TASK on r²SCAN geometries gives bulk SnO2 (P42/mnm) in which Nb substitutes for 6.25 mol% of the Sn (dopant density 1.7×10²¹ cm⁻³) (periodic dopants in charge state q = 0, undoped lattice parameters from r2SCAN, w/o SOC) (remark: not checked against measurements; dopant states pin the Fermi level, so the carrier count is an estimate) a Fermi energy referenced to the CBM (RBA, dopant-free host, same electron density) of 0.296 eV and a g(E_F) of the undoped host in the rigid-band model at equal electron concentration of 5.6e+20 per eV per cm³.
LDA on r²SCAN+rVV10 geometries predicts that a slab model of the orthorhombic Pca21 Hf0.5Zr0.5O2 (011) surface (free-standing, 8 cation layers) (c as the polar axis, Hf layers alternating with Zr layers, each surface carrying 3 adsorbed HF per 37 Å²) (remark: not checked against measurements; sensitive to the arrangement of H) has a difference in vacuum energy level, positively poled face minus negatively poled face of -1.35 eV.
unimolecular rate theory on r²SCAN-D4//PBE0-D3(BJ) predicts that gaseous NHNH (10 Pa in 100 Pa of N2) (remark: the same calculation in ωB97M-V missed its lab check on main-group rates; faster routes may be missing) has a log10 of the upper-bound overall first-order rate of one-step unimolecular decomposition in s⁻¹ at 100 °C of -23.4, a log10 of the upper-bound overall first-order rate of one-step unimolecular decomposition in s⁻¹ at 200 °C of -16.4, a log10 of the upper-bound overall first-order rate of one-step unimolecular decomposition in s⁻¹ at 300 °C of -11.8, a log10 of the upper-bound overall first-order rate of one-step unimolecular decomposition in s⁻¹ at 400 °C of -8.6 and a minimum possible temperature for the overall single-step unimolecular decomposition rate to reach 0.01 s⁻¹ of 780 °C.
B2GP-PLYP-D3(BJ)//ωB97X-D3(BJ) gives the gas-phase dissociative ionization e⁻ + SnH(OMe) → Sn(OMe) + H⁺ + 2 e⁻ (remark: not checked against measurements) a thermodynamic threshold (T = 0 K) of 16.16 eV.
RPBE//r²SCAN+rVV10 gives the reaction Al* + 3 F* + Zn(C2H5)2(g) → Al vacancy + AlF2(C2H5)(g) + ZnF(C2H5)(g) at a top Al atom (originally bonded to 2 O and 2 F) on amorphous Al2O3 with 7.2 F per nm² (1.11 nm² cell) (remark: r2SCAN+rVV10 missed its lab check on which materials etch; one patch of a glass that a learned potential made; the surface is metastable, as it has a lower form) a ΔE_rxn per atom removed (overall reaction) of 2.22 eV.
r²SCAN+rVV10 predicts that the reaction Si-O + H2O → Si-OH + H-O of one molecule with one Si-O bond in amorphous HfSiO4 (at one 1.68 Å bond picked for a low product, with the attacked Si bonded to 4 O, and the leaving O to 2 Si at an angle of 130° to the bond, at the transition state) (remark: a learned potential made the glass; other bonds change too) has an imaginary-mode wavenumber with the rest of the host held rigid of 221 cm^-1, a separation between the Si under attack and the departing O of 2.25 Å, a separation between the Si under attack and the incoming molecule's O of 2.05 Å, a d(O_molecule–H_transferred) of 1.27 Å and an interatomic distance between the departing O and the migrating H of 1.11 Å.
B3LYP-D4/C-PCM with no outer waters gives aqueous [Ir(NH3)(OH)(H2O)4]²⁺ (octahedral, singlet) an Ir–NH3 bond length of 2.050 Å, an Ir–OH distance of 2.001 Å, a minimum Ir–O(H2O) bond distance of 2.068 Å and a greatest iridium–oxygen bond length to an aqua ligand of 2.137 Å.
RPBE//r²SCAN+rVV10 predicts that the etch reaction 1/2 Ga2O3(s) + 3 HCl(g) + pyridine(g) → GaCl3(py)(g) + 1.5 H2O(g) (py = pyridine) of Ga2O3(s) in C2/m (remark: only r2SCAN+rVV10 has a lab check's verdict) has a ΔE_rxn per atom removed (overall reaction) of -2.06 eV.